First-principles data

We ran r²SCAN on substitutional Cu on the In site at the In core of the undissociated 60° dislocation in indium(III) phosphide (InP) (F-43m) (Burgers vector 1/2⟨110⟩, line along ⟨110⟩, glide plane (111), core structure: glide set, with a 5/7 ring and a single period, one defect per 16.7 Å of line) (remark: this method missed its lab check in Si) and found that its defect–dislocation binding energy at EF = EV + 0.22 eV, positive for attraction is 1.44 eV and its defect–dislocation binding energy at EF = EV + 0.89 eV, positive for attraction is 0.80 eV.